DFT results

| Formula | Space group | System | Functional | Result | expt. |
|---|---|---|---|---|---|
| As2SSe2 | R-3m | [11-20] axis strained by +2.4%, remaining dimensions unchanged | TM | calculated energy gap 0.4 eV | unstrained As2SSe2 (amorphous): optical gap = 1.62 eV (298 K, glass; edge at 15% transmission, 0.178 cm thick (absorption about 8 cm-1), optical transmission) |
| ordered Si0.5Sn0.5 | Cm | -1% (001) biaxial strain | PET-OMat-S (machine-learned potential) | total energy per atom referenced to zero strain 1.889 meV/atom; mean biaxial stress (tension positive) -1.023 GPa | - |
| Cd7MgS6Se2 | P3m1 | - | HSEsol | calculated minimum direct band gap 1.733 eV | - |
| GdNiO2 | P4/mmm | at 4 GPa | TASK | calculated energy gap 0.0 eV | - |
| NbIrSi | P-62m | - | PBEsol+SOC | D(E) averaged from about 0.2 eV below to about 0.2 eV above EF 0.748 states/eV per atom | - |
| RuPt2NiAl4 | Cmmm | +2% biaxial (010) strain at constant perpendicular cell length | r²SCAN | calculated energy gap 0.0 eV | - |
| MnFeHfSn2 | I-4m2 | - | HSE | D(E) averaged from about 0.2 eV below to about 0.2 eV above EF 0.301 states/eV per atom; spin polarisation of the electronic states near the Fermi level -5.18 %; maximum local spin moment 4.041 μB | - |
| Na2CuSnCl6 | R3 | at 0.5 GPa | r²SCAN | ΔV/V -1.401 % | - |
| CsCaBiBr6 | P-31m | - | PET-OMAD-S (machine-learned potential) | V/N 39 Å³/atom | - |
| TiNi2Ga | P4/mmm | at the lattice parameters of TiNi2Al | GGA-PBEsol | D(E) averaged from about 0.2 eV below to about 0.2 eV above EF 0.824 states/eV per atom; Fermi-surface average of vF 3.014 10⁵ m/s | - |
| PbMn2Cl6 | P-31m | -1% uniaxial deformation along [0001] | PBEsol+DMFT | maximum dynamically screened moment of a d shell in the paramagnetic state 4.850 μB; max. d-shell μ_inst 4.865 μB | - |
| LaPtGaSi | Cmcm | - | GGA-PBEsol | D(E) averaged from about 0.2 eV below to about 0.2 eV above EF 0.446 states/eV per atom; G_VRH 56.07 GPa; Young's modulus (Voigt–Reuss–Hill average) 144.1 GPa; Poisson's ratio (Voigt–Reuss–Hill average) 0.284; polycrystalline P-wave velocity 4.565 km/s; transverse sound velocity vt of the polycrystalline aggregate 2.506 km/s | - |